Computed values

With PBE, we obtain for Cd₃MnAs₂I₂ in No. 156 (under uniaxial strain of +2% in the [1-100] direction, other dimensions fixed) a magnetic moment of 0.62 μB/atom.

With r²SCAN, we obtain for LiNiSbO4 in Imma a magnetic moment of 0.00 μB/atom.

With r²SCAN, we obtain for Fe₂Ru₃Ni₃ in No. 47 (under uniaxial strain of +2.4% in the [010] direction, other dimensions fixed) a magnetic moment of 1.02 μB/atom.

With LDA, we obtain for MgFeO₂ in No. 47 ((001) in-plane biaxial strain of -0.5%) a magnetic moment of 0.00 μB/atom.

Measurements on unstrained CoFe (phase not stated) find a saturation moment per atom of 2.4 μB (293 K). With PBE, we obtain for CoFe in No. 65 (under uniaxial strain of +4.5% in the [100] direction, other dimensions fixed) a magnetic moment of 2.20 μB/atom.

With HSEsol, we obtain for MoTa2VO8 in Cm (-1% biaxial strain in the (001) plane) a magnetic moment of 0.25 μB/atom.

With SCAN, we obtain for Sr₂RuSnO₆ in No. 123 (pressurized to 2 GPa) (remark: not the ground state; doubtful) a magnetic moment of 0.20 μB/atom.

Calculations on ScMn₆Sn₄Ge₂ in No. 191 with PBEsol yield a magnetic moment of 0.93 μB/atom.